First-principles data

formula; space group; functional; inverse range of the screening [Å⁻¹]
Mg2SnS4; I-4; a fit to the RPA's screening (on r²SCAN's bands); 1.19
NaAgI2; I4_1/amd; a fit to the RPA's screening (on r²SCAN's bands); 1.18
Li2BeH4; I4_1/a; a fit to the RPA's screening (on r²SCAN's bands); 1.14
Na2MgH4; I4/mmm; a fit to the RPA's screening (on r²SCAN's bands); 1.13
InAlCl4; Pnma; a fit to the RPA's screening (on r²SCAN's bands); 1.20
K2AgH3; Cmce; a fit to the RPA's screening (on r²SCAN's bands); 1.17
Tl4CdF6; I4/mmm; a fit to the RPA's screening (on r²SCAN's bands); 1.22
B2C; P4/mbm; a fit to the RPA's screening (on r²SCAN's bands); 1.34
BaZnS2; P3_121; a fit to the RPA's screening (on r²SCAN's bands); 1.23
SrHgSiS4; I-4; a fit to the RPA's screening (on r²SCAN's bands); 1.25
K4BeSb2; R-3m; a fit to the RPA's screening (on r²SCAN's bands); 1.02
ZnAl2S4; I-4; a fit to the RPA's screening (on r²SCAN's bands); 1.26
K2P3; Fmmm; a fit to the RPA's screening (on r²SCAN's bands); 1.16
Cs2CaH4; I4/mmm; a fit to the RPA's screening (on r²SCAN's bands); 1.17
RbBS3; P21/c; a fit to the RPA's screening (on r²SCAN's bands); 1.25
Ag2TeCl6; P-31m; a fit to the RPA's screening (on r²SCAN's bands); 1.22